Calculated properties

Within transition-state theory on optB88-vdW//r2SCAN+rVV10, the reaction [CHO2]* + Hf(NMe2)4 → NMe2* + [CHO2]Hf(NMe2)3* (Hf(NMe2)4 = tetrakis(dimethylamido)hafnium) at a full inhibitor layer of HCOOH (bound by HCOOH → CHO2* + ½ H2; 7.4 per nm²), less one molecule per cell, on bare W(110) (1.48 nm² cell, gas at 10 Pa) (remark: not checked against measurements; an unconfirmed saddle; the product can fall back, so it assumes a further step that takes 1 s; with estimated vibrations) is found to have a log10 of the net rate per site in s⁻¹, ignoring competing reactions (150 °C) of -18.1, a log10 of the net rate per site in s⁻¹, ignoring competing reactions (250 °C) of -16.0 and a log10 of the net rate per site in s⁻¹, ignoring competing reactions (350 °C) of -15.6. The reaction InCl3(NMe3)2* + 3 H* (on O) → In vacancy holding 3 H + InCl3(NMe3)2(g) at a top In atom (originally bonded to 5 O) on bare bixbyite In₂O₃(111) surface (1.78 nm^2 surface supercell) was studied in rev-vdW-DF2//r2SCAN+rVV10 (remark: not checked against measurements; a state may be metastable), where its desorption energy of the etch product equals 1.14 eV. A C atom (bonded to 3 H and C; one of 2 alike) of intact adsorbed AlMe2(OiPr) on hydroxylated (0001) surface of α-Al₂O₃ with a bridging OH density of 15.3 nm⁻² (coverage = 0.73/nm2) was studied in PBEsol ΔSCF on r2SCAN+rVV10 geometries (remark: not checked against measurements), where its core-level C 1s binding-energy shift (relative to C bonded to 3 H and C in gaseous AlMe2(OiPr)) equals -1.37 eV. CdPd₃O₄ (No. 223) (r2SCAN-relaxed structure) was studied in GGA-PBEsol (remark: it has a gap, or nearly one, in some functional, so may be no metal), where its product ρλ of resistivity and mean free path (constant mean free path) equals 79.1 ×10⁻¹⁶ Ω m². the gas-phase ion-pair formation e⁻ + InMeBr2 → InBr2⁻ + CH3⁺ + e⁻ was studied in r2SCAN-D4//ωB97X-D3(BJ) (remark: not checked against measurements), where its thermochemical threshold energy at 0 K equals 9.29 eV. the reaction TiCpCl3* + Al(CH3)3* → Al(CH3)3Cl* + TiCpCl2* on Al-terminated Al3Ti(110) was studied in RPBE//rev-vdW-DF2 (remark: this method puts whole depositions too far uphill), where its reaction energy (each species adsorbed separately) equals -0.39 eV. A surface N atom (bonded to 5 Ti, and to Hf of the adsorbate; 0.2 Å above the adsorbate-free surface's top heavy atom) beside intact adsorbed HfI4 on TiN(100) (clean surface) (coverage = 0.86/nm2) was studied in PBEsol ΔSCF on r2SCAN+rVV10 geometries (remark: its lab check passed, but had no case like this), where its core-level N 1s binding energy (from the Fermi level, calibrated to one measured line) equals 397.83 eV and its core-level N 1s binding-energy shift (relative to the substrate's own line) equals 0.39 eV. Sb_Zn in wurtzite ZnO (No. 186) (charge +3, atom: Zn with 3 O at 1.90 Å, 5.4 Å from the defect) was studied in r2SCAN ΔSCF (remark: such values missed their lab check, which had only other elements), where its core-level Zn 2p binding-energy shift (relative to the perfect crystal) equals 1.66 eV, its initial-state part of the Zn 2p shift (relative to the perfect crystal) equals 1.82 eV and its final-state (screening) part of the Zn 2p shift (relative to the perfect crystal) equals -0.16 eV. vacant O site near the boundary between non-crystalline La₂O₃ and non-crystalline SiO₂ (1.8 Å into the amorphous La2O3 from interface 1, total charge 0, reaction: the O vacancy + H2 → 2 H on its cations) was studied in r²SCAN (remark: one path at one site in one model; a lower spin state wasn't relaxed; not checked against measurements), where its energy of the initial state relative to the neutral site alone and H2 in the gas equals 0.03 eV and its energy of the transition state relative to the neutral site alone and H2 in the gas equals 0.24 eV. the gas-phase reaction BiH2I → BiH2 + I was studied in PBE0-D3(BJ), where its Bi-I distance to the leaving ligand in the reactant equals 2.806 Å, its total Wiberg-Mayer bond order to the leaving ligand equals 0.95, its relaxed force constant of the bond that breaks equals 139 N/m, its Bader charge on the leaving ligand in the reactant equals -0.38 e and its electronic dissociation energy to unrelaxed fragments equals 241 kJ/mol. Within r2SCAN+rVV10, a free-standing (110) film of 5 cation layers cut from cubic (fluorite, Fm-3m) CeO2 (bare) (remark: this method missed its lab check) is found to have a change from the bulk in the spacing between cation layers 1 and 2 (counted from the surface, mean of both faces) of -12.0 % and a change from the bulk in the spacing between cation layers 2 and 3 (counted from the surface, mean of both faces) of 4.0 %. Ru_N in Ta₂N (No. 162) (most stable of the symmetry-inequivalent sites) was studied in r²SCAN (remark: not checked against measurements), where its solution energy (against bulk Ru and N2) equals 7.42 eV. Ru_Ti in cubic SrTiO₃ (No. 221) was studied in HSE (remark: a charge may not be stable), where its highest stable charge equals 4 e. Zn_Al substitutional defect at the 180° DW on (112̄0) in wz-AlN (armchair 180° wall, charge state -1, A = 107 Å² per defect, wall moved as a whole and held flat) was studied in PBEsol on r2SCAN+rVV10 geometries (remark: not checked against measurements; uncorrected for its images' field, which can attract the wall), where its barrier for the wall to step through the defect (easier direction) equals 1.800 eV, its barrier for the wall to step through the defect (harder direction) equals 1.800 eV, its highest overall climb for the wall to pass the defect (easier direction) equals 1.934 eV and its highest overall climb for the wall to pass the defect (harder direction) equals 1.934 eV. Within transition-state theory on r2SCAN+rVV10, the reaction Si-Si + HCl → Si-Cl + H-Si of one molecule with one Si-Si bond in a-SiC:H with 42 at.% H (modeled as Si₄₀C₄₄H₆₀) (at one 2.39 Å bond picked as typical, with the attacked Si bonded to 2 C and 2 Si, and the leaving Si to 1 H, 2 C and 1 Si at angles of 98°, 116° and 116° to the bond) (remark: not checked against measurements; the glass is a bond-switching model; no tunnelling or back reaction) is found to have a log10 of the prefactor in s⁻¹ (including the zero-point term, 25 °C) of 13.8, a log10 of the rate constant in s⁻¹ (once the molecule is beside the bond, 400 °C) of 5.2, a log10 of the rate per bond in s⁻¹ (in equilibrium with the gas at 1 bar, 400 °C) of -3.6, a log10 of the prefactor in s⁻¹ (including the zero-point term, 400 °C) of 13.1, a log10 of the rate constant in s⁻¹ (once the molecule is beside the bond, 900 °C) of 8.4 and a log10 of the rate per bond in s⁻¹ (in equilibrium with the gas at 1 bar, 900 °C) of 0.4. H_O in tetragonal rutile SnO₂ ([defect] = 1×10²⁰ cm⁻³, q = +1, ignoring scattering from mobile carriers) was studied in PBEsol (partly with r2SCAN force constants) + T-matrix and Boltzmann transport (remark: the same calculation in r2SCAN missed its lab check on dopants that give free carriers; the defect's scattering is probably a little low; rough, as a distortion around the defect is nearly unstable), where its mean phonon-defect scattering rate (1.5 THz) equals 19 ns⁻¹, its mean phonon-defect scattering rate (2 THz) equals 130 ns⁻¹, its mean phonon-defect scattering rate (3 THz) equals 49 ns⁻¹, its mean phonon-defect scattering rate (4 THz) equals 40 ns⁻¹, its mean phonon-defect scattering rate (6 THz) equals 40 ns⁻¹ and its mean phonon-defect scattering rate (8 THz) equals 43 ns⁻¹. interstitial H near the a-Al₂O₃/a-InGa₃Zn₂O₈ interface (distance to interface 1 = 0.6 Å, in a-Al₂O₃, CN(O) = 1 at q = +1, CN(O) = 2 at q = -1) was studied in r²SCAN (remark: one site in one model; the H stays a proton, with its electrons on the stack's own atoms; the same calculation in HSE06 missed its lab check), where its effective correlation energy U (charge 0) equals -3.51 eV. The reaction Hf* + 4 F* + 4 Al(CH3)3(g) → Hf vacancy + Hf(CH3)4(g) + 4 AlF(CH3)2(g) at a top Hf atom (originally bonded to 5 F and 1 O) on amorphous HfO2 with 6.7 F per nm² (1.19 nm² cell) was studied in r2SCAN+rVV10 (remark: this method missed its lab check on which materials etch; one patch of a glass that a learned potential made; the surface is metastable, as it has a lower form), where its overall reaction energy per atom removed equals 5.49 eV. HfI4 adsorbed on amorphous MoO₃ with 4.1 OH/nm² (model of the native oxide on Mo) (simulation cell cross-section 1.46 nm²) was studied in r2SCAN+rVV10 (remark: not checked against measurements; includes a rearrangement of the surface; one patch of a glass that a learned potential made), where its molecular adsorption energy (negative if bound) equals -1.58 eV. Within r2SCAN with half a core hole, an O atom (neighbours Ga at 1.85 Å (which has 4 O), Zn at 2.00 Å (4 O), In at 2.11 Å (5 O)) in amorphous InGaZnO4 of low density (4.75 g/cm³) (defect-free, quenched sample 1, 1 eV broadening, energy scale calibrated to ZnO's measured peak) (remark: such values missed their lab check; a learned potential made the glass) is found to have an onset of the O K-edge absorption (where the cross-section reaches 0.25 Mb) of 531.56 eV, a centroid of the O K-edge absorption (over 528 to 548 eV) of 538.68 eV, a peak energy of the O K-edge absorption (1st of 3 peaks) of 534.0 eV, a peak energy of the O K-edge absorption (2nd of 3 peaks) of 536.9 eV and a peak energy of the O K-edge absorption (3rd of 3 peaks) of 538.7 eV. Within r2SCAN+rVV10, tricarbonyl(1,3-cyclohexadiene)ruthenium adsorbed on hydroxylated monoclinic ZrO2(-111), with 4.5 bridging OH per nm² (adsorbed without dissociation, 0.75/nm²) is found to have a shortest bond from adsorbate O to surface Zr of 2.69 Å, a shortest hydrogen bond (O-H···O, from the surface's H to the acceptor) of 1.96 Å and a largest change in Ru-C bond length on adsorption of 0.019 Å. Within LDA, B-doped wurtzite Al₀.₆₇Sc₀.₃₃N with B on 2.08% of cation sites (σ = 0, single SQS configuration, Al₃₁Sc₁₆BN₄₈) is found to have a longitudinal sound speed along c at open circuit of 8.60 km/s. gaseous GeMe3(OSiH3) was studied in PBE0-D3(BJ), where its dipole moment equals 2.19 D, its HOMO energy equals -7.88 eV, its theoretical HOMO-LUMO gap equals 7.51 eV, its zero-point energy equals 365.6 kJ/mol, its standard entropy at 298 K equals 447 J/(mol K) and its harmonic wavenumber of the strongest infrared band equals 1013 cm-1. Within r2SCAN+rVV10, polar orthorhombic (Pca21) ZrO2 with Ga on 3.12% of the cation sites and F on 1.56% of the anion sites (stress-free, one quasi-random Zr31GaO63F cell, single domain, axis 1 the long one and 3 along the polarization as counted from fluorite) (remark: not checked against measurements) is found to have a piezoelectric constant d33 of -2.6 pm/V, a piezoelectric constant d31 of -3.5 pm/V, a piezoelectric constant d32 of -3.1 pm/V, a piezoelectric constant d15 of -4.1 pm/V, a piezoelectric constant d24 of 9.1 pm/V and a piezoelectric constant d33,f of a clamped film (along c) of -4.53 pm/V. the Σ5 (201) twin boundary in B20 CoSi was studied in r²SCAN (remark: not checked against measurements), where its grain boundary energy equals 1.399 J/m² and its excess volume per area equals 0.32 Å. The etch step (*Si)3Si• + NF3(g) → (*Si)3SiF + NF2(g) (the dangling bond taking F from NF3) on Si(111) with one F bonded to every outermost Si atom (1.15 nm^2 surface supercell) was studied in transition-state theory on r2SCAN+rVV10 (remark: this method missed its lab check on barriers; semilocal DFT tends to lower or remove radicals' barriers), where its log10 of the rate of crossing the barrier in s⁻¹ (from the gas at 1 Torr, per free site, 25 °C) equals 3.5, its log10 of the rate of crossing the barrier in s⁻¹ (from the gas at 1 Torr, per free site, 250 °C) equals 3.2, its log10 of the rate of crossing the barrier in s⁻¹ (from the gas at 1 Torr, per free site, 600 °C) equals 3.3, its log10 of the rate constant of crossing the barrier in s⁻¹ (from the adsorbed state, 25 °C) equals 10.7 and its log10 of the rate constant of crossing the barrier in s⁻¹ (from the adsorbed state, 250 °C) equals 11.6. Within r²SCAN, ZrO₂:Lu,Nb (6.25 and 6.25 cat%, respectively) in the monoclinic P21/c phase (σ = 0, single SQS configuration, Zr₂₈Lu₂Nb₂O₆₄) (remark: not checked against measurements) is found to have a mean optical permittivity of 4.91. The reaction RuCp2 → Ru(C5H5)* + C5H5* (RuCp2 = bis(cyclopentadienyl)ruthenium) on Ru(0001) with O adatoms occupying 25% of the hcp hollow sites in a (2×2) array (lateral cell area 1.01 nm², under 10 Pa of gas) was studied in transition-state theory on r2SCAN+rVV10 (remark: this method missed its lab check on sticking probabilities; the saddle covers only part of the step; with estimated vibrations), where its log10 of the prefactor of the reaction from the adsorbed state in s⁻¹ (250 °C) equals 13.0 and its log10 of the rate constant of the reaction from the adsorbed state in s⁻¹ (250 °C) equals 5.8. MoO2Cl2 adsorbed on a full inhibitor layer of dichlorodimethylsilane (bound by SiMe2Cl2 + H* → SiC2H6Cl* + HCl; 2.8 per nm²), less one molecule per cell, on amorphous SiO2 with 4.1 OH per nm² (1.45 nm² cell, gas at 10 Pa) was studied in transition-state theory on HSE06-D3(BJ)//r2SCAN+rVV10 (remark: not checked against measurements; one patch of a glass that a learned potential made; the slab has a lower form; with estimated vibrations), where its log10 of the equilibrium fractional coverage by the intact molecule, ignoring reactions (400 °C) equals -7.5. Within ωB97M-V/SMD//B3LYP-D4, the wet-etch step in which aqueous HF₂⁻ breaks the Si-O bond of the SiO₂ cluster model Si(OSiH₃)(OH)₂-OSiH₃ (associative attack at 1 molar etchant, with 3 more water molecules included explicitly) (remark: this method missed its lab check) is found to have a gas-phase electronic part of the Gibbs energy barrier at 25 °C of -108.7 kJ/mol, a continuum solvation part of the Gibbs energy barrier at 25 °C of 81.2 kJ/mol, a zero-point part of the Gibbs energy barrier at 25 °C of 12.1 kJ/mol, a thermal enthalpy part of the Gibbs energy barrier at 25 °C of -4.8 kJ/mol and an entropic (-TΔS) part of the Gibbs energy barrier at 25 °C of 66.8 kJ/mol. an isolated pair of neutral Sr and Pt atoms (lowest electronic state found, head-on collision, by centre-of-mass energy) was studied in scalar-relativistic PBE0 (remark: not checked against measurements), where its distance of closest approach (at 300 eV) equals 0.952 Å, its distance of closest approach (at 1000 eV) equals 0.712 Å and its distance of closest approach (at 3000 eV) equals 0.521 Å. Au_Si in β-Si₃N₄ (charge -2, spin 1/2, about C1 symmetry, nucleus: N with 2 Si at 1.65 Å and 1 Au at 2.06 Å, 2.06 Å from the atom with the most spin) was studied in HSE, where its principal ¹⁴N hyperfine value (smallest in size) equals 1.27 MHz, its principal ¹⁴N hyperfine value (middle in size) equals 1.63 MHz, its principal ¹⁴N hyperfine value (largest in size) equals 12.0 MHz and its core-polarization part of the isotropic ¹⁴N hyperfine coupling equals -3.02 MHz.